r²SCAN predicts that tetragonal Zr2AgZn (space group P4mm) has a Fermi-level density of states of 0.49 per eV per atom.

r²SCAN predicts that hexagonal BaSrNi4Si2 (space group P-6m2) has a C11 of 184 GPa, a C12 of 71.8 GPa, a C13 of 33.9 GPa, a C33 of 127 GPa and a C44 of 13.9 GPa.

r2SCAN shifted to the HSE06 gap gives CsPt(SO4)2 (space group P-1) a RI at 589 nm (vibration direction 54° from a) of 1.99, a RI at 589 nm (vibration direction 36° from a) of 2.56 and a principal refractive index at 589 nm (axis inclined 14° to c) of 2.41.

r²SCAN gives rhombohedral ZnIn2Ga2 (space group R-3m) an average interband ε₂ between 800 and 2500 nm of 77.